{"compound": "LiBiSnTe3", "space_group": "No. 44", "method": "r²SCAN+rVV10", "bulk modulus B [GPa]": 39}
{"compound": "Sr3Be4Si4B4O21", "space_group": "P21", "method": "G0W0 with spin-orbit coupling", "theoretical Eg [eV]": 9.13}
{"compound": "CdGaAsS", "space_group": "I212121", "method": "r²SCAN+rVV10", "E_form [eV atom⁻¹]": -0.54}
{"compound": "MgAl2Se4", "space_group": "No. 82", "method": "r2SCAN", "electronic part of the relative permittivity at the r²SCAN level": 4.99}
{"compound": "Rb3As4OCl6F7", "space_group": "No. 1", "method": "HSE06", "remark": "without LO-TO splitting", "ω_max(Γ) [1/cm]": 798}
{"compound": "calcium metavanadate (CaV2O6)", "space_group": "No. 139", "method": "G₀W₀@r²SCAN", "electron Fermi-surface complexity factor from one-shot GW": 4.3, "me* (G0W0, lightest direction) [m_0]": 0.52, "assured G₀W₀ conduction-band complexity factor": 4.3, "assured m*_DOS,e (G₀W₀) [m_0]": 2.07}
{"compound": "Li3MgGeP3", "space_group": "No. 8", "system": "(010) surface", "method": "r2SCAN", "surface energy per unit area [J/m2]": 0.59}
{"compound": "Ti2TlC MAX phase", "measured": "density = 8.63 g/cm³ (theoretical density from lattice parameters)", "method": "r2SCAN", "D_calc [g/cm³]": 8.49, "ΔE vs. competing phases [meV per atom]": -42, "energy of cohesion [eV atom⁻¹]": 5.44, "density of states at the Fermi level [per eV per atom]": 0.28}